compound; space group; functional; remark; mixing enthalpy with respect to Fm-3m CdO and Fm-3m BaO [meV atom⁻¹]
Ba3CdO4; Pm-3m; LDA; doubtful: the cell and its end members may not have kept one structure; 134.1